First-principles data

Task: estimate the LDA result for V5Pd (space group Cmmm) (at 4.5 GPa).
Answer: volume 12.5 Å³ per atom